Calculated properties

Crystal, Symmetry, Functional, B quadrupolar coupling constant CQ (absolute value) [MHz], B NQR frequency ν_NQR (highest line) [MHz]
LiB(OH)4, Pbca, r²SCAN, 0.221, 0.117